First-principles data

| compound | system | functional | result |
|---|---|---|---|
| gas-phase reaction SnCl3(NHiPr) → SnCl3 + NHiPr | - | PBE0-D3(BJ) | Sn-N bond distance to the departing ligand in the reactant complex 1.995 Å; total Wiberg-Mayer bond order to the leaving ligand 0.87; relaxed bond stiffness (inverse compliance) of the bond being cleaved 275 N/m; QTAIM charge of the leaving ligand in the reactant -0.41 e; unrelaxed electronic dissociation energy 280 kJ/mol |
| gas-phase reaction Sn(NEtMe)2 → Sn(NEtMe) + NEtMe | - | PBE0-D3(BJ) | Sn-N bond distance to the departing ligand in the reactant complex 2.044 Å; total Wiberg-Mayer bond order to the leaving ligand 0.98; relaxed bond stiffness (inverse compliance) of the bond being cleaved 270 N/m; QTAIM charge of the leaving ligand in the reactant -0.54 e; unrelaxed electronic dissociation energy 260 kJ/mol |
| the gas-phase reaction SnH2(py) → SnH2 + pyridine | py: pyridine | PBE0-D3(BJ) | Sn-N bond distance to the departing ligand in the reactant complex 2.349 Å; total Wiberg-Mayer bond order to the leaving ligand 0.44; relaxed bond stiffness (inverse compliance) of the bond being cleaved 82 N/m; QTAIM charge of the leaving ligand in the reactant 0.09 e; unrelaxed electronic dissociation energy 106 kJ/mol |
| the gas-phase reaction Sn(acnac)2 → Sn(acnac) + acnac | acnac: 4-methylamino-3-penten-2-onato | PBE0-D3(BJ) | Sn-N bond distance to the departing ligand in the reactant complex 2.227 Å; Sn-O bond distance to the departing ligand in the reactant complex 2.263 Å; total Wiberg-Mayer bond order to the leaving ligand 0.90; QTAIM charge of the leaving ligand in the reactant -0.68 e; unrelaxed electronic dissociation energy 390 kJ/mol |
| gas-phase reaction SnMe2(NH2)2 → SnMe2(NH2) + NH2 | - | PBE0-D3(BJ) | Sn-N bond distance to the departing ligand in the reactant complex 2.045 Å; total Wiberg-Mayer bond order to the leaving ligand 0.81; relaxed bond stiffness (inverse compliance) of the bond being cleaved 246 N/m; QTAIM charge of the leaving ligand in the reactant -0.57 e; unrelaxed electronic dissociation energy 323 kJ/mol |
| gas-phase reaction Sn(NMe2) → Sn + NMe2 | - | PBE0-D3(BJ) | Sn-N bond distance to the departing ligand in the reactant complex 2.028 Å; total Wiberg-Mayer bond order to the leaving ligand 1.14; relaxed bond stiffness (inverse compliance) of the bond being cleaved 291 N/m; QTAIM charge of the leaving ligand in the reactant -0.50 e; unrelaxed electronic dissociation energy 263 kJ/mol |
| gas-phase reaction SnMe3(NEt2) → SnMe3 + NEt2 | - | PBE0-D3(BJ) | Sn-N bond distance to the departing ligand in the reactant complex 2.054 Å; total Wiberg-Mayer bond order to the leaving ligand 0.78; relaxed bond stiffness (inverse compliance) of the bond being cleaved 245 N/m; QTAIM charge of the leaving ligand in the reactant -0.56 e; unrelaxed electronic dissociation energy 274 kJ/mol |
| gas-phase reaction SnH3(NiPr2) → SnH3 + NiPr2 | - | PBE0-D3(BJ) | Sn-N bond distance to the departing ligand in the reactant complex 2.036 Å; total Wiberg-Mayer bond order to the leaving ligand 0.83; relaxed bond stiffness (inverse compliance) of the bond being cleaved 260 N/m; QTAIM charge of the leaving ligand in the reactant -0.53 e; unrelaxed electronic dissociation energy 258 kJ/mol |
| gas-phase reaction SnCl3(NEtMe) → SnCl3 + NEtMe | - | PBE0-D3(BJ) | Sn-N bond distance to the departing ligand in the reactant complex 2.005 Å; total Wiberg-Mayer bond order to the leaving ligand 0.83; relaxed bond stiffness (inverse compliance) of the bond being cleaved 258 N/m; QTAIM charge of the leaving ligand in the reactant -0.41 e; unrelaxed electronic dissociation energy 245 kJ/mol |
| gas-phase reaction SnCl2(NH2Me) → SnCl2 + MeNH2 | - | PBE0-D3(BJ) | Sn-N bond distance to the departing ligand in the reactant complex 2.351 Å; total Wiberg-Mayer bond order to the leaving ligand 0.44; relaxed bond stiffness (inverse compliance) of the bond being cleaved 81 N/m; QTAIM charge of the leaving ligand in the reactant 0.13 e; unrelaxed electronic dissociation energy 119 kJ/mol |
| gas-phase reaction SnMe3(NSi2H6) → SnMe3 + NSi2H6 | NSi2H6: disilylamido | PBE0-D3(BJ) | Sn-N bond distance to the departing ligand in the reactant complex 2.070 Å; total Wiberg-Mayer bond order to the leaving ligand 0.72; relaxed bond stiffness (inverse compliance) of the bond being cleaved 239 N/m; QTAIM charge of the leaving ligand in the reactant -0.63 e; unrelaxed electronic dissociation energy 383 kJ/mol |
| gas-phase reaction SnCl4(NMe3) → SnCl4 + NMe3 | - | PBE0-D3(BJ) | Sn-N bond distance to the departing ligand in the reactant complex 2.401 Å; total Wiberg-Mayer bond order to the leaving ligand 0.35; relaxed bond stiffness (inverse compliance) of the bond being cleaved 62 N/m; QTAIM charge of the leaving ligand in the reactant 0.16 e; unrelaxed electronic dissociation energy 155 kJ/mol |